| Crystal | System | Theory | Remark | EB(Hf 4f7/2) (adsorbate-free surface E_vac = 0, calibrated to one experimental line) [eV] |
|---|---|---|---|---|
| hydroxylated monoclinic HfO2(-111), with 2.3 terminal OH and 2.3 bridging OH per nm² | surface Hf atom (bonded to 6 O, and to O of the adsorbate; 1.6 Å below the adsorbate-free surface's top heavy atom) beside intact adsorbed SiMe3(OEt), coverage 0.76 per nm² | r2SCAN ΔSCF on r2SCAN+rVV10 geometries | its lab check passed, but had no case like this; its calibration, in a metal, may not carry over; less sure for a transition metal in a compound | 21.65 |